DFT results

Calculations on the VTiHfN3 (010) surface in No. 44 (8.7 Å film) with optB88-vdW (remark: doubtful: it includes the strain energy of another functional's geometry) yield a surface energy σ of 1.65 J/m^2.
Calculations on W3SnO8 in No. 71 with hybrid DFT (HSE06) yield a calculated energy band gap of 0.00 eV.
With DFT (LDA), we obtain for neutral interstitial Ge in SnGeSi14 in No. 111 (32-atom cell, from the pure elements) (remark: doubtful: it includes the strain energy of another functional's geometry) a defect formation energy of 2.95 eV.
With DFT-PBEsol, we obtain for Ge on the Ga site in GaPd5As in No. 123 (1 in 4) an energy of substitution of 0.64 eV.